[r2SCAN meta-GGA] amorphous In-Zn oxide (In:Zn = 1:1), O atom (bonded to 1 In and 3 Zn; 3.24 Å from the defect) at interstitial H (charge -1; as a hydroxyl; nearest metals In at 2.7 Å, In at 2.7 Å, In at 2.9 Å, In at 3.1 Å and Zn at 3.1 Å) (remark: not checked against measurements; a learned potential made the glass; it may ionize in a larger cell; metals trap two of the electrons, and in HSE06 such forms are almost never as stable as charge +1; includes a lasting rearrangement of the glass; without the cell's charged background, about 0.2 eV higher per unit of positive charge; with the core hole its sign may differ): initial-state chemical shift of the O 1s binding energy from its mean in the defect-free film = -0.02 eV, defect-induced initial-state shift in the O 1s binding energy of the same atom = 0.01 eV
[r2SCAN+rVV10//rev-vdW-DF2] atomic I adsorbed on Si/Ti-terminated C54-TiSi2(131) (axes a < b < c) (remark: the same calculation in rev-vdW-DF2 missed its lab check on binding energies): Gibbs free energy change on adsorption (harmonic) at 200 °C and 10 Pa = -2.25 eV, Gibbs free energy change on adsorption (harmonic) at 300 °C and 10 Pa = -2.05 eV, Gibbs free energy change on adsorption (harmonic) at 400 °C and 10 Pa = -1.84 eV
[DFT (PBEsol)] Mg-doped anatase TiO2 with 1 Mg on the Ti sublattice and 2 H at interstitial sites per 8 f.u., lowest arrangement found, stress-free, space group P1, the ideal anatase cell's axes a ≤ b, single domain at 0 K and fixed strain (remark: the same calculation in r2SCAN+rVV10 missed its lab check): b-axis large-signal dielectric constant κ for a ±1 MV/cm field swing = 63.1, induced polarization along b at 1 MV/cm (stiffer sense) = 5.17 μC cm⁻², energy-storage density W at E = 1 MV/cm (E ∥ b, stiffer polarity) = 2.46 J/cm³, P(1 MV/cm) − P(0) along the softer sense of b = 5.83 μC cm⁻², stored energy density at 1 MV/cm along the b axis for the softer field polarity = 2.81 J/cm³
[LAK on r2SCAN geometries] a-InGaZnO (In:Ga:Zn = 2:1:1), Ga atom (neighbours O at 1.83, 1.87 and 1.95 Å; H at 1.53 Å; nearest metal Zn at 2.78 Å; 1.53 Å from the defect) at an O vacancy holding one H (charge -1; as H on metal; the missing O was bonded to 1 Ga and 2 Zn; nearest metals Zn at 1.6 Å, Ga at 1.6 Å, Zn at 2.2 Å, Zn at 2.6 Å and In at 3.3 Å) (remark: such values missed their lab check; a learned potential made the glass; the structure isn't a minimum in HSE06; it may ionize in a larger cell; metals trap two of the electrons, and in HSE06 such forms are almost never as stable as charge +1; the sign means little, as η is near 1): ⁷¹Ga C_Q = 27.9 MHz, quadrupolar asymmetry parameter ηQ = 0.97
[DFT (PBEsol)] otherwise H-covered Ge(110), band of the Ge-H stretch of GeH bonded to three Ge (one mode per cell) at the reacting site before the step PH3(g) → PH2* + H* (at two bonded surface atoms (bare Ge and bare Ge)), 1.4 nm² cell: wave number (harmonic) = 1958 cm⁻¹
[detailed balance with unit sticking on r2SCAN+rVV10//rev-vdW-DF2] CH3CH(CH3)OH adsorbed on Ru(0001) (remark: the same calculation in rev-vdW-DF2 missed its lab check on binding energies): log10(k_des/s⁻¹) at 200 °C = 5.3, log10(k_des/s⁻¹) at 300 °C = 7.2, log10(k_des/s⁻¹) at 400 °C = 8.5
[CCSD(T)//ωB97X-D3(BJ)] the gas-phase dissociation WO2Me2 → WO2Me + CH3 (remark: not checked against measurements; some of this molecule's thresholds have a large triples correction): bond dissociation energy at 0 K = 3.51 eV
[LAK on r2SCAN geometries] amorphous In-Ga oxide (In:Ga = 1:2), O atom (bonded to 1 In and 2 Ga; 3.18 Å from the defect) at an O vacancy (charge 0; the missing O was bonded to 1 In and 2 Ga; nearest metals Ga at 1.6 Å, Ga at 1.8 Å, In at 2.2 Å, Ga at 3.2 Å and Ga at 3.5 Å) (remark: such values missed their lab check; a learned potential made the glass): ¹⁷O quadrupole coupling constant (C_Q) = 5.93 MHz
[DFT-LDA] anatase TiO2 with 3 Ga for Ti and 1 interstitial Ga in 12 formula units, lowest arrangement found, stress-free, space group P1, the ideal anatase cell's axes a ≤ b (remark: the same calculation in PBEsol on the r2SCAN+rVV10 structure missed its lab check): ε∞,aa = 5.85, high-frequency dielectric constant along b = 5.83, ε∞ (E ∥ c) = 5.54
[PBEsol on HSE06 geometries] Al-doped HfO2/SiO2/Si(001), mean line of the regular O atoms inside the amorphous HfO2 in a stack (remark: one small model of the interface): standard deviation of the initial-state O 1s core-level shift across atoms = 0.23 eV
[HSE06 at r2SCAN's lattice] m-hafnia, C(O)–Zr(Hf) complex, charge +3, at a 3-fold site of O, C1 symmetry: interatomic distance d_C–O from the defect C, averaged over 2 adjacent O atoms = 1.386 Å
[ωB97M-V/SMD//B3LYP-D4] aqueous cleavage of the Si-H bond of Si(OSiH3)(SiH3)(OH)-H (a cluster model of silicon with oxygen) by HF, 3 further explicit waters, etchant at 1 mol/L, associative path (remark: this method missed its lab check): electronic energy of the reactant complex relative to the isolated reactants = -30.2 kJ mol⁻¹, ΔE_elec of TS1 (Si–F formation, 3 H transfers) vs. separated reactants = 0.5 kJ mol⁻¹, electronic energy of the intermediate (IM, adduct) relative to the separated-reactant asymptote = -43.5 kJ mol⁻¹, electronic energy of the second transition state relative to the separated reactants (Si-H breaks and 3 H transfers) = 21.2 kJ/mol, electronic energy of the product complex relative to the isolated reactants = -120.2 kJ mol⁻¹
[r2SCAN + dilute-defect thermodynamics] palladium silicide in P-62m, Pd(i) (remark: not checked against measurements; the crystal distorts easily, so it may depend on the cell; a host atom left its site as it relaxed; may depend on the cell's size): E_f,eff (low T, stoichiometric composition) = 0.76 eV
[r2SCAN + harmonic transition-state theory] tungsten mononitride in Pm-3m, interstitial H diffusion, no tunneling (remark: not checked against measurements): common logarithm of the diffusion constant in m² s⁻¹ at 100 °C = -30.0, common logarithm of the diffusion constant in m² s⁻¹ at 400 °C = -19.0, common logarithm of the diffusion constant in m² s⁻¹ at 800 °C = -13.9, Arrhenius activation energy Ea of diffusion at 400 °C = 1.83 eV, log10 D0 (D0 in m²/s, T = 400 °C) = -5.3
[harmonic transition-state theory on RPBE//rev-vdW-DF2] the reaction CH3CHCO* → CH2CHCO* + H* on Co(0001): log10 of the forward rate constant in s⁻¹ at 200 °C = 5.6, log10 of the forward rate constant in s⁻¹ at 300 °C = 6.9, log10 of the forward rate constant in s⁻¹ at 400 °C = 7.7, log10 kb (s⁻¹ per site, unit coverages) at 300 °C = 6.8, log₁₀ of the surface reaction probability per collision from the gas phase at 300 °C = -7.9
[r2SCAN meta-GGA] underdense amorphous InGaZnO4 of density 4.75 g/cm³, Ga atom (bonded to 4 O; 3.47 Å from the defect) at interstitial H (charge +1; as a hydroxyl; nearest metals Zn at 2.4 Å, Ga at 2.5 Å, Ga at 2.6 Å, In at 2.8 Å and In at 3.0 Å) (remark: such values missed their lab check; a learned potential made the glass; includes a lasting rearrangement of the glass): ⁷¹Ga C_Q = 14.4 MHz, quadrupolar asymmetry parameter ηQ = 0.42
[a collision-limit estimate on r2SCAN-D4//PBE0-D3(BJ)] gas-phase reaction Y(OiPr)3 → Y(OiPr)2 + OiPr (remark: not checked against measurements): log10 of an upper bound on the high-pressure rate constant in s⁻¹ at 200 °C = -29.8, log10 of an upper bound on the high-pressure rate constant in s⁻¹ at 300 °C = -21.3, log10 of an upper bound on the high-pressure rate constant in s⁻¹ at 400 °C = -15.4
[CCSD(T)//ωB97X-D3(BJ)] the gas-phase dissociative electron attachment e⁻ + SiMe2(CF3) → SiMe2⁻ + CF3 (remark: not checked against measurements): thermodynamic threshold (T = 0 K) = 2.24 eV
[rev-vdW-DF2//PBE0-D3(BJ)] gas-phase reaction Zn(C2H5)Cl → ZnHCl + C2H4 (remark: the same calculation in ωB97M-V missed its lab check on main-group barriers): ΔH‡_298 (single step) = 208.2 kJ mol⁻¹
[r2SCAN meta-GGA] amorphous Ga-Zn mixed oxide with a molar Ga-to-Zn ratio of 1:1, O atom (bonded to 2 Ga and 1 Zn; 2.69 Å from the defect) at interstitial H (charge -1; as H on metal; nearest metals Zn at 1.7 Å, Zn at 1.9 Å, Ga at 2.4 Å, Ga at 3.2 Å and Zn at 3.3 Å) (remark: not checked against measurements; a learned potential made the glass; usually not the lowest form at this charge; without the cell's charged background, about 0.2 eV higher per unit of positive charge; with the core hole its sign may differ): initial-state chemical shift of the O 1s binding energy from its mean in the defect-free film = -0.19 eV, defect-induced initial-state shift in the O 1s binding energy of the same atom = -0.05 eV
[PBEsol ΔSCF on r2SCAN+rVV10 geometries] bare RuAl(110), surface Ru atom (bonded to H, 6 Al and 4 Ru, and to C and Al of the adsorbate; 0.2 Å above the adsorbate-free surface's top heavy atom) beside intact adsorbed AlEt3, coverage 1.00 per nm² (remark: its lab check passed, but had no case like this): XPS chemical shift of Ru 3d5/2 from the substrate component = 0.17 eV
[HSE06 ΔSCF on r2SCAN geometries] a-InGaZnO (In:Ga:Zn = 10:1:1), O atom (neighbours In at 2.08 Å (which has 5 O), In at 2.20 Å (5 O), In at 2.27 Å (6 O)), defect-free, quenched sample 1 (remark: not checked against measurements; a learned potential made the glass): EB(O 1s) − ⟨EB(O 1s, defect-free film)⟩ = -0.19 eV
[r2SCAN meta-GGA] α-quartz SiO2 in P3221, vacancy of O next to a vacancy of Si, charge 0, atom: O with 2 Si at 1.59 Å, 2.5 Å from the defect (remark: the pair came apart as it relaxed): ground-state Bader charge of O = -1.61 e, Bader charge difference Δq of O (defective minus pristine crystal) = 0.01 e
[r2SCAN+rVV10] one Mn atom on suspended single-layer 1T-SnS2 with a closest-spaced pair of V_S, one per face, at the transition state for passing through: perpendicular distance from the mid-plane of the sheet = 0.28 Å, atoms-in-molecules (AIM) charge on Mn = 0.74 e, Hirshfeld moment on Mn = 3.71 Bohr magnetons, total magnetic moment = 3 Bohr magnetons, shortest Mn-S distance = 2.15 Å, shortest Mn-Sn distance = 2.58 Å
[TASK on r2SCAN+rVV10 geometries] (111)-oriented polar orthorhombic Hf0.5Zr0.5O2 (space group Pca2_1) between short-circuited (0001)-oriented ruthenium electrodes, 6 cation planes thick, ordered alloy, hcp Ru strained to fit the film, abrupt single-domain model, polarization counted from cubic fluorite, with Si in place of all the outermost cations at its top interface, polarized away from the top interface (remark: not checked against measurements; the film became distorted at an interface): n-type Schottky barrier shift at the top interface with respect to the stoichiometric case = -0.08 eV
[HSE06 ΔSCF on r2SCAN+rVV10 geometries] Si0.5Ge0.5(100)-(2×1) slab whose dimer atoms each carry one H, C atom (in C2H6Ga; bonded to 3 H and Ga; one of 2 alike) of reacted GaMe3 (split into C2H6Ga (on Ge) and CH3 (on Si)), coverage 0.82 per nm² (remark: not checked against measurements; one random arrangement of the alloy; other products may be lower): C 1s core-level shift relative to C bonded to 3 H and Ga in gas-phase GaMe3 = -0.93 eV
[HSE06 on r2SCAN geometries] cadmium sulphide in P63mc, slip by 1/3[-12-10] on the (10-10) plane, between atomic planes 2.40 Å apart (remark: not checked against measurements): unstable SFE with both in-plane and out-of-plane relaxation = 588 mJ/m²
[r2SCAN+rVV10] ZnO, layered hexagonal, buckling suppressed by constraint, Mg dopant on 66.7% of cation sites, stress-free, one quasi-random Mg32Zn16O48 cell: ECN of Mg = 4.9, average bond length of Mg = 2.033 Å, ECN of Zn = 4.8, average bond length of Zn = 2.046 Å, ECN of O = 4.9, average bond length of O = 2.037 Å
[ωB97X-D3(BJ)] gaseous V(NH2)2⁺, triplet, cation of: diamidovanadium: zero-point energy correction = 1.360 eV, lowest harmonic wavenumber ν̃_min = 128 cm⁻¹, highest vibrational frequency in the harmonic approximation = 3607 cm⁻¹
[B2GP-PLYP-D3(BJ)//ωB97X-D3(BJ)] gaseous TaH2Cl, name: chlorodihydridotantalum (remark: not checked against measurements): ionisation energy (vertical) = 7.98 eV, adiabatic ionisation potential (AIP) = 7.70 eV, electron affinity at the fixed neutral geometry = 0.83 eV
[HSE06 on r2SCAN geometries] a-InGaZnO (In:Ga:Zn = 2:1:3), In atom (bonded to 5 O; 3.25 Å from the defect) at an O vacancy holding one H (charge +1; as H on metal; the missing O was bonded to 1 In, 2 Ga and 1 Zn; nearest metals Ga at 1.8 Å, Zn at 2.0 Å, Ga at 2.3 Å, In at 2.6 Å and In at 3.3 Å) (remark: such values missed their lab check, which had only other elements; a learned potential made the glass): indium-115 quadrupolar coupling C_Q = -206 MHz
[DFT (PBEsol)] H-terminated Si(100)-(2×1) (one H per dimer atom), band of the Si-C stretch of CH2 bonded to C and Si (mixed with the skeletal bend at Si bonded to C, two Cl and Si; one mode per cell) at the reacting site after the step Si-H* + Si(nPr)Cl3 → Si-Si(nPr)Cl2* + HCl, 1.2 nm² cell (remark: not checked against measurements; the product may have lower forms): infrared intensity per cell for polarization perpendicular to the surface = 6.4 km/mol